Simulation summary

ordered Cs<sub>0.75</sub>Rb<sub>0.25</sub>Cl in Pm-3m | DFT-PBEsol | ε<sub>∞</sub> (isotropic average) 2.473 | orientationally averaged refractive index in the long-wavelength limit 1.573 | signed birefringence (n<sub>ε</sub> − n<sub>ω</sub>) 0.000
MgCdZn<sub>2</sub>O<sub>4</sub> in Pm | DFT-PBEsol (remark: doubtful) | ε<sub>∞</sub> (isotropic average) 5.275
CsRbSnCl6 in F-43m | DFT-PBEsol | ε<sub>∞</sub> (isotropic average) 2.968 | orientationally averaged refractive index in the long-wavelength limit 1.723 | signed birefringence (n<sub>ε</sub> − n<sub>ω</sub>) 0.000
ordered AlSb<sub>0.5</sub>P<sub>0.5</sub> in Cm | DFT-PBE | ε<sub>∞</sub> (isotropic average) 10.43 | orientationally averaged refractive index in the long-wavelength limit 3.229
Mg<sub>2</sub>CdZnS<sub>3</sub>O in Pm | DFT-PBEsol (remark: doubtful) | ε<sub>∞</sub> (isotropic average) 5.085 | orientationally averaged refractive index in the long-wavelength limit 2.255
SnGe3S6Se2 in P1 | DFT-PBEsol | ε<sub>∞</sub> (isotropic average) 6.540 | orientationally averaged refractive index in the long-wavelength limit 2.557
BaSrTiSnO<sub>6</sub> in I-4 | DFT-PBEsol | ε<sub>∞</sub> (isotropic average) 5.141 | orientationally averaged refractive index in the long-wavelength limit 2.267 | signed birefringence (n<sub>ε</sub> − n<sub>ω</sub>) 0.007
zinc-blende GaP in F-43m | DFT-PBE | ε<sub>∞</sub> (isotropic average) 10.68 | orientationally averaged refractive index in the long-wavelength limit 3.268 | signed birefringence (n<sub>ε</sub> − n<sub>ω</sub>) 0.000 [expt.: electronic permittivity 9.084 (single crystal), refractive index 3.31]
zinc-blende beryllium telluride | DFT-PBEsol | ε<sub>∞</sub> (isotropic average) 7.611 | orientationally averaged refractive index in the long-wavelength limit 2.759 | signed birefringence (n<sub>ε</sub> − n<sub>ω</sub>) 0.000 [expt.: electronic permittivity 7 (zinc blende, 298 K, infrared reflection), refractive index 2.65 (at 589 nm)]
Cs2PtCl5F in I4mm, no. 107 | DFT (r2SCAN) | ε<sub>∞</sub> (isotropic average) 2.841 | orientationally averaged refractive index in the long-wavelength limit 1.686 | signed birefringence (n<sub>ε</sub> − n<sub>ω</sub>) -0.071
HfCl<sub>4</sub> (hafnium tetrachloride) in P2/c | PBE+D3(BJ) | ε<sub>∞</sub> (isotropic average) 3.215
Rb<sub>2</sub>TeBr<sub>6</sub> (rubidium hexabromotellurate) in Fm-3m | DFT (r2SCAN) | ε<sub>∞</sub> (isotropic average) 3.784 | orientationally averaged refractive index in the long-wavelength limit 1.945 | signed birefringence (n<sub>ε</sub> − n<sub>ω</sub>) 0.000
BaPb2Zr2TiO9 in P3m1 | DFT-PBE | ε<sub>∞</sub> (isotropic average) 6.247 | orientationally averaged refractive index in the long-wavelength limit 2.499 | signed birefringence (n<sub>ε</sub> − n<sub>ω</sub>) -0.091
YSc3O6 in R3 | DFT-PBEsol | ε<sub>∞</sub> (isotropic average) 4.585 | orientationally averaged refractive index in the long-wavelength limit 2.141 | signed birefringence (n<sub>ε</sub> − n<sub>ω</sub>) -0.119
antifluorite lithium sulfide in Fm-3m | DFT (r2SCAN) | ε<sub>∞</sub> (isotropic average) 3.630
Al2InGa3AsN5 in P3 | DFT-PBEsol | ε<sub>∞</sub> (isotropic average) 7.140 | orientationally averaged refractive index in the long-wavelength limit 2.672